DFT results

According to HSE06 on r2SCAN+rVV10 geometries, monolayer SnSiS₂ in the SnS structure, Si and S on top, Sn and S at the bottom (uniform switching path, fixed lattice constants) (remark: not checked against measurements; not at this method's own saddle) has an energy barrier ΔE for ferroelectric switching of 840.54 meV per 4-atom cell.
At the r2SCAN+rVV10 level, a monolayer of SnS-type Ge₂STe whose upper sublayer holds Ge and S and whose lower sublayer holds Ge and Te (uniform switching path, fixed lattice constants) (remark: not checked against measurements; the gap closes away from the polar form, so it's sensitive to the k-mesh) shows an energy barrier ΔE for ferroelectric switching of 397.83 meV per 4-atom cell.